Compound, Symmetry, System, Theory, Remark, Result
amorphous indium tin oxide (In:Sn = 5:1 in atomic ratio) with interstitial hydrogen, -, -, DFT-HSE06, "a learned potential made the glass; not checked against measurements; leaves out levels buried in the valence band; some of its traps are shallow in r2SCAN, and may ionise in a larger cell", "std. dev. over sites of the occupied Kohn-Sham defect eigenvalue, charge -1, hydroxyl adjacent to two trapped electrons 0.28 eV"
rhombohedral LaAlO3, R-3c, "Co on Al's site, net spin 0 μB at charge 0 and 1 μB at charge -1, in a metastable form at charge -1", HISS, a lower electronic state was found; such values missed their lab check, "reorganisation energy λ for q = 0, starting at the q = -1 equilibrium geometry 1.42 eV; Huang–Rhys factor for lattice relaxation after the charge-state change -1 → 0, evaluated in charge state 0 24; effective phonon energy ħΩ in charge state 0, along the 0/-1 configuration coordinate 57 meV; reorganisation energy λ for q = -1, starting at the q = 0 equilibrium geometry 1.49 eV; Huang–Rhys factor for lattice relaxation after the charge-state change 0 → -1, evaluated in charge state -1 25; effective phonon energy ħΩ in charge state -1, along the 0/-1 configuration coordinate 56 meV"
monoclinic ZrO2, -, "substitutional Nb impurity at the Zr site (NbZr), charge 0, spin 1/2, about C1 symmetry, nucleus: Zr with 7 O at 2.04 to 2.28 Å, 3.32 Å from the atom with the most spin", PBEsol on HSE06 geometries, hardly checked against measurements for such a metal; the isotropic part lacks core polarization, "b(⁹¹Zr) (axial hf coupling, A∥ = a + 2b) -0.41 MHz"
alpha-cristobalite SiO2 (101) surface carrying 4.9 × 10¹⁴ single silanols/cm², -, "band of the O-H stretch of weakly hydrogen-bonded OH bonded to Si (one mode per cell) at the reacting site before the step O-HfCl3* + H2 → O-HfHCl2* + HCl (earlier: HfCl4 binds at O-H and loses Cl as HCl), cell area 1.6 nm²", r2SCAN+rVV10, such values missed their lab check in r2SCAN+rVV10; rough for a hydrogen-bonded group, Morse-corrected vibrational frequency 3585 cm⁻¹